DFT results

AlN (P63mc) at a doping level of 1.3×10²¹ cm⁻³ (2.78% substitution of N by As), neutral dopants on a regular lattice, r2SCAN cell of the dopant-free crystal, SOC off by HSE06 on r2SCAN geometries (remark: not checked against measurements; the valence band edge is ill-defined) => theoretical mean energy of the lowest impurity band in the gap (above the valence band edge) 0.65 eV, theoretical bottom of the lowest impurity band in the gap (above the valence band edge) 0.59 eV, theoretical top of the lowest impurity band in the gap (above the valence band edge) 0.86 eV, filling of the lowest impurity band in the gap 100 %, share on As of the lowest impurity band in the gap 41 %, share on As's neighbors of the lowest impurity band in the gap 16 %